Calculated properties

Task: estimate the HSE06 hybrid DFT result for the (V_Ga + Mn_Ga) complex in wurtzite gallium nitride (space group P6_3mc) (charge +2, spin 5/2, about Cs symmetry, nucleus: Ga with 4 N at 1.93 to 1.94 Å, 4.53 Å from the atom with the most spin, mean of 2 alike) (remark: a state with opposed spins is lower; the ground state is unsure; the isotropic part lacks core polarization).
Answer: principal ⁶⁹Ga hyperfine value (smallest in size) -20.9 MHz, principal ⁶⁹Ga hyperfine value (middle in size) -21.1 MHz and principal ⁶⁹Ga hyperfine value (largest in size) -21.5 MHz